DFT results

Q: What does DFT-r2SCAN give for Nb1 Sb2 Si2 Ta1 (P4mm)?
A: The bulk modulus is 145 GPa.

Task: estimate the DFT-r2SCAN result for Al5 Ru4 Ti1 (Cmmm).
Answer: bulk modulus 198 GPa

Task: estimate the DFT-r2SCAN result for O5 Sr1 Ti2 (Pbam).
Answer: bulk modulus 144 GPa

Q: What does DFT-r2SCAN give for Ag1 Mg15 O16 (I4/mmm)?
A: The bulk modulus is 163 GPa.

Task: estimate the r2SCAN+rVV10 result for Bi3Te2S (P-3m1).
Answer: bulk modulus 33 GPa

Q: What does DFT-r2SCAN give for Ba2 O5 W1 (Pnma)?
A: The bulk modulus is 90 GPa.

Task: estimate the DFT-r2SCAN result for B6 Co14 Fe3 Ni6 (R-3m).
Answer: bulk modulus 237 GPa

Task: estimate the DFT-r2SCAN result for Cs1 Ga1 Ta13 Te4 (Pmmm).
Answer: bulk modulus 66 GPa

Task: estimate the DFT-r2SCAN result for Mo1 N1 Si62 (R3m).
Answer: bulk modulus 97 GPa

Q: What does r2SCAN+U give for Ba3 Mo2 O9 (R-3c)?
A: The bulk modulus is 76 GPa.

Q: What does DFT-r2SCAN give for As1 Fe2 Se3 (P21/c)?
A: The bulk modulus is 121 GPa.

Q: What does r2SCAN+U+rVV10 give for copper(II) metavanadate (Pbam)?
A: The bulk modulus is 50 GPa.

Q: What does DFT-r2SCAN give for SrCaMgTeO6 (Pc)?
A: The bulk modulus is 135 GPa.

Q: What does r2SCAN+U+rVV10 give for B1 Fe1 N1 O6 Tl1 (R3)?
A: The bulk modulus is 39 GPa.

Q: What does DFT-r2SCAN give for Zn2Sn3Ta2O13 (P21/c)?
A: The bulk modulus is 171 GPa.

Task: estimate the r2SCAN+rVV10 result for Ca3 Se2 Te1 (Immm).
Answer: bulk modulus 49 GPa